| crystal | space group | case | theory | relative enthalpy ΔH vs. the R-3c polymorph [meV atom⁻¹] |
|---|---|---|---|---|
| CSe2 | P42/mnm, No. 136 | P = 1 GPa | rVV10 | 19.14 |